First-principles data

Task: estimate the r2SCAN meta-GGA result for LiEuO2 [Pnma].
Answer: magnetization 1.33 T

Task: estimate the r2SCAN meta-GGA result for Mn2FeNiN [P4/mmm].
Answer: magnetization 2.13 T and spin polarization ratio at the Fermi level -34 %

Q: What does r2SCAN+U give for RbKMnF6 [F-43m]?
A: The magnetization is 0.24 T.

Q: What does r2SCAN+rVV10 give for Ba3TiP3 [Cmce]?
A: The magnetization is 0.042 T and the spin polarization ratio at the Fermi level is 10 %.

Q: What does r2SCAN+rVV10 give for Sr2LaSb2 [P-3m1]?
A: The magnetization is 0.035 T and the spin polarization ratio at the Fermi level is -16 %.

Q: What does r2SCAN meta-GGA give for LuPa2O6 [Immm]?
A: The magnetization is 0.10 T and the spin polarization ratio at the Fermi level is 97 %.

Q: What does r2SCAN meta-GGA give for Cs2Pu3RuO12 [C2/m]?
A: The magnetization is 0.37 T.

Q: What does r2SCAN+rVV10 give for Mn3CrTe8 [R-3m]?
A: The magnetization is 0.42 T and the spin polarization ratio at the Fermi level is 50 %.

Task: estimate the r2SCAN meta-GGA result for CeMgSn2 [I-42m].
Answer: magnetization 0.11 T and spin polarization ratio at the Fermi level 41 %

Task: estimate the r2SCAN meta-GGA result for MoNi4Rh [F-43m].
Answer: magnetization 0.28 T and spin polarization ratio at the Fermi level -23 %

Task: estimate the r2SCAN meta-GGA result for Sc2Co2Sn [Cmmm].
Answer: magnetization 0.24 T and spin polarization ratio at the Fermi level -5 %

Q: What does r2SCAN+U+rVV10 give for CuPuBr6 [C2/m]?
A: The magnetization is 0.14 T.

Q: What does r2SCAN meta-GGA give for CeAsOSe2 [P21/m]?
A: The magnetization is 0.086 T and the spin polarization ratio at the Fermi level is 89 %.

Task: estimate the r2SCAN+U+rVV10 result for Fr2MoCl6 [Fm-3m].
Answer: magnetization 0.084 T

Task: estimate the r2SCAN+rVV10 result for KAmSe2 [R-3m].
Answer: magnetization 0.58 T and spin polarization ratio at the Fermi level 100 %

Task: estimate the r2SCAN meta-GGA result for Co2Si3 [P-4c2].
Answer: magnetization 0.19 T and spin polarization ratio at the Fermi level -19 %

Task: estimate the r2SCAN+U result for Tl3MoF6 [R-3m].
Answer: magnetization 0.19 T

Task: estimate the r2SCAN meta-GGA result for YRu3Ga2 [P6/mmm].
Answer: magnetization 0.28 T and spin polarization ratio at the Fermi level -9 %

Task: estimate the r2SCAN+U result for CaMgCoF6 [P-31c].
Answer: magnetization 0.30 T

Q: What does r2SCAN+U+rVV10 give for KLiWBr6 [P-31c]?
A: The magnetization is 0.083 T.

Task: estimate the r2SCAN+rVV10 result for K4AgPu3Se8 [R-3m].
Answer: magnetization 0.33 T and spin polarization ratio at the Fermi level 100 %

Task: estimate the r2SCAN+rVV10 result for C16H28CuN4O14 [P-1].
Answer: magnetization 0.022 T

Task: estimate the r2SCAN meta-GGA result for Ca6Al2NF [Fm-3m].
Answer: magnetization 0.030 T and spin polarization ratio at the Fermi level 16 %

Q: What does r2SCAN meta-GGA give for Ni2RuCu [P4/mmm]?
A: The magnetization is 0.27 T and the spin polarization ratio at the Fermi level is 5 %.